Calculated properties

| crystal | symmetry | case | functional | remark | enthalpy of formation [eV per atom] | experiment |
|---|---|---|---|---|---|---|
| Al4As3Sb | No. 215 | - | LDA | - | -0.4 | - |
| HfZrC2 | I41/amd | - | r²SCAN | - | -1.1 | - |
| NiW3 | No. 221 | - | r²SCAN | - | 0.2 | - |
| Al3NP2 | No. 44 | - | PET-MAD-S 1.6 (machine-learned potential) | - | -0.8 | - |
| SbSnTa6 | No. 200 | - | LDA | - | -0.1 | - |
| N2ScZr | No. 59 | 2:2 superlattice | r²SCAN | - | -2.1 | - |
| PtRu2W | No. 225 | - | PBEsol | - | 0.2 | - |
| Nb2TaW | No. 225 | - | PBE | doubtful: it includes the strain energy of another functional's geometry | 0.0 | - |
| Al2NP | No. 115 | - | PBE | - | -0.7 | - |
| InAl2P2N | I-4m2 | - | LDA | - | -0.6 | - |
| purple plague (Al2Au) | No. 225 | - | PBEsol | - | -0.5 | formation enthalpy -30.2 kcal/mol (298 K) |
| Ta2IrCu | I4/mmm | - | SevenNet-0 (machine-learned potential) | - | -0.2 | - |
| P3SbSc4 | No. 221 | - | LAK | doubtful: it includes the strain energy of another functional's geometry | -1.3 | - |
| anatase TiO2 | I41/amd | - | r²SCAN | - | -3.4 | formation enthalpy -939.7 kJ/mol (anatase, 298 K) |
| Ge2TiZr | No. 166 | - | r²SCAN | - | -0.7 | - |
| ZnSiN2 | R3m | - | PBE+D3(BJ) | - | -0.6 | - |